Task: estimate the r2SCAN+rVV10 result for rhombohedral Sn2AsPS6 (R3) (remark: doubtful).
Answer: m_e* 0.44 mₑ

Q: What does r2SCAN give for rhombohedral Ag2CuSr3As3 (R32) (under an applied pressure of 4 GPa)?
A: The mean atomic volume is 22.9 Å³ per atom.

Task: estimate the r2SCAN+D4 result for tetragonal ordered Mg0.4Zn0.6Se (I-4m2).
Answer: directionally averaged hole effective mass (harmonic mean) 0.398 mₑ

Task: estimate the PET-MAD-S 1.6 (machine-learned potential) result for cubic PbZn4GeO8 (F-43m).
Answer: G_VRH 45.50 GPa, VRH Young's modulus 124.8 GPa, elastic stiffness coefficient c11 198.4 GPa, elastic stiffness coefficient c12 144.8 GPa, elastic stiffness coefficient c44 64.92 GPa and Poisson's ratio (Voigt–Reuss–Hill average) 0.372